| Compound | Space group | System | Theory | Remark | Result |
|---|---|---|---|---|---|
| Na4P4O8N4H4·2H2O | C2/c | (10-1) surface, ending in H over H, NaO and O | DFT (r2SCAN) | - | filled surface states above valence top 0.20 eV; tensile surface stress averaged over directions 0.5 N/m |
| reidite-type HfSiO4(101) | - | top layer O, then Si, O, O and HfO | DFT (r2SCAN) | - | filled surface states above valence top 0.80 eV; tensile surface stress averaged over directions -1.4 N/m |
| CaNiSi2O6(110) | C2/c | top layer O, then Ni | r2SCAN+U | - | filled surface states above valence top 0.20 eV; empty surface states below conduction bottom 0.78 eV; tensile surface stress averaged over directions 1.4 N/m |
| Ba2BiInSe5(100) | Cmc21 | top layer a half layer of Ba2BiInSe5, then Ba2BiInSe5 | r2SCAN+rVV10 | - | filled surface states above valence top 0.11 eV; tensile surface stress averaged over directions 0.2 N/m |
| ordered Ga1.5Al0.5O3(011) | P-1 | top layer Ga, then O | DFT (r2SCAN) | - | filled surface states above valence top 0.44 eV; tensile surface stress averaged over directions -2.4 N/m |
| NdZnAsO(101) | P4/nmm | top layer As, then ZnO | DFT (r2SCAN) | 4f levels left out | filled surface states above valence top 0.18 eV; tensile surface stress averaged over directions 1.0 N/m |
| CaRuO4(001) | Pbcn | top layer O, then O | DFT (r2SCAN) | - | filled surface states above valence top 0.27 eV; tensile surface stress averaged over directions 1.9 N/m |
| double perovskite NaBa2ReO6(100) | - | top layer a half layer of Ba, then O | DFT (r2SCAN) | - | filled surface states above valence top 0.14 eV; tensile surface stress averaged over directions -0.3 N/m |
| Rb2LiLa(BO3)2 | P21/c | (010) surface, ending in 2 O over B | DFT (r2SCAN) | - | filled surface states above valence top 1.17 eV; empty surface states below conduction bottom 0.54 eV; tensile surface stress averaged over directions -0.1 N/m |
| NaNbO2F2(10-1) | P21/c | top layer a half layer of F, then a half layer of F and O | DFT (r2SCAN) | - | filled surface states above valence top 0.30 eV; tensile surface stress averaged over directions -0.5 N/m |
| KHoW2O8 | C2/c | (110) surface, ending in O over 2 O | DFT (r2SCAN) | 4f levels left out | filled surface states above valence top 0.41 eV; tensile surface stress averaged over directions 1.2 N/m |
| Ba2SrWO6(100) | I4/m | top layer O, then O and Ba2SrWO2 | DFT (r2SCAN) | - | filled surface states above valence top 0.60 eV; tensile surface stress averaged over directions 0.3 N/m |
| MnSnF6 | R-3 | (01-12) surface, ending in F over 2 F | r2SCAN+U | - | filled surface states above valence top 0.15 eV; tensile surface stress averaged over directions 0.2 N/m |
| Ba3Al2P4(001) | Pnma | top layer Ba, then P | r2SCAN+rVV10 | - | filled surface states above valence top 0.13 eV; tensile surface stress averaged over directions 0.6 N/m |
| BaCaFeF7(111) | P2/c | top layer F, then 3 F | r2SCAN+U | - | filled surface states above valence top 0.38 eV; empty surface states below conduction bottom 0.30 eV; tensile surface stress averaged over directions 0.8 N/m |
| yavapaiite-type BaGe(PO4)2(100) | - | top layer O, then O and P | DFT (r2SCAN) | - | filled surface states above valence top 1.25 eV; empty surface states below conduction bottom 0.75 eV; tensile surface stress averaged over directions 1.1 N/m |
| Ba2Si5N8(100) | Pmn21 | top layer a half layer of Si2N4, then Ba2Si3N4 | DFT (r2SCAN) | - | filled surface states above valence top 0.17 eV; empty surface states below conduction bottom 0.51 eV; tensile surface stress averaged over directions -0.2 N/m |
| post-perovskite CaSnO3(011) | - | top layer O, then O and O | DFT (r2SCAN) | - | filled surface states above valence top 1.36 eV; empty surface states below conduction bottom 0.75 eV; tensile surface stress averaged over directions 0.8 N/m |
| Bi2O(SO4)2 | P-1 | (010) surface, ending in O over half a plane of O, half a plane of O and Bi | DFT (r2SCAN) | - | filled surface states above valence top 0.94 eV; empty surface states below conduction bottom 0.11 eV; tensile surface stress averaged over directions 0.7 N/m |
| BiMgVO5(10-2) | P21/c | top layer a half layer of O, then a half layer of O and Mg | DFT (r2SCAN) | - | filled surface states above valence top 0.34 eV; tensile surface stress averaged over directions 0.0 N/m |
| double perovskite Ba2MnWO6(111) | - | top layer a half layer of Mn, then BaO3 | r2SCAN+U | - | filled surface states above valence top 0.22 eV; empty surface states below conduction bottom 0.72 eV; tensile surface stress averaged over directions -0.1 N/m |
| Na2(NH3)2B12H12(01-11) | P-3m1 | top layer a half layer of H, then a half layer of H and H2B | r2SCAN+rVV10 | - | filled surface states above valence top 0.11 eV; tensile surface stress averaged over directions 0.0 N/m |
| Sc2(SeO3)(SeO4)(TeO3) | P21/c | (10-1) surface, top layer a half layer of O, then O, O, a half layer of O, 2 O, SeTe, O, Sc2O2, Se2O2, Sc2O2, O, SeTe, 2 O and 2 O | DFT (r2SCAN) | - | filled surface states above valence top 0.15 eV; empty surface states below conduction bottom 0.11 eV; tensile surface stress averaged over directions 0.7 N/m |
| NiGa2O4(110) | Imma | top layer a half layer of Ga, then NiGaO4 | r2SCAN+U | - | filled surface states above valence top 0.27 eV; tensile surface stress averaged over directions -0.1 N/m |
| Y(SO4)(OH) | P21/c | (100) surface, ending in OH over O and O | DFT (r2SCAN) | - | filled surface states above valence top 0.75 eV; empty surface states below conduction bottom 0.18 eV; tensile surface stress averaged over directions 0.7 N/m |
| ordered In0.25Ga1.75O3(100) | P-1 | top layer O, then Ga, O and Ga | DFT (r2SCAN) | - | filled surface states above valence top 0.88 eV; tensile surface stress averaged over directions -1.5 N/m |
| Cs2WS4 | Pnma | (100) surface, ending in CsS over CsS2 | r2SCAN+rVV10 | - | filled surface states above valence top 0.12 eV; tensile surface stress averaged over directions 0.2 N/m |
| hashemite (BaCrO4) | - | (100) surface, top layer BaO, then O | DFT (r2SCAN) | - | filled surface states above valence top 0.27 eV; empty surface states below conduction bottom 0.16 eV; tensile surface stress averaged over directions 0.1 N/m |
| CaCO3(10-12) | P321 | top layer O, then CaCO | DFT (r2SCAN) | - | filled surface states above valence top 0.45 eV; tensile surface stress averaged over directions 1.3 N/m |
| chalcopyrite MgSiP2(001) | - | top layer a half layer of P, then MgSi | DFT (r2SCAN) | - | filled surface states above valence top 0.98 eV; empty surface states below conduction bottom 0.39 eV; tensile surface stress averaged over directions 1.3 N/m |
| Y3In5S12(10-1) | P21/m | top layer a half layer of Y, then InS | DFT (r2SCAN) | - | filled surface states above valence top 0.30 eV; empty surface states below conduction bottom 0.26 eV; tensile surface stress averaged over directions -0.3 N/m |
| strontium hexaaluminate (SrAl12O19) | - | (10-12) surface, top layer O (out of AlO), then a half layer of Al, AlO, O, 3 Al, Al2O8, O, 5 O, Sr, Al (out of AlO) and Al3O2 | DFT (r2SCAN) | - | filled surface states above valence top 1.83 eV; empty surface states below conduction bottom 2.03 eV; tensile surface stress averaged over directions 0.5 N/m |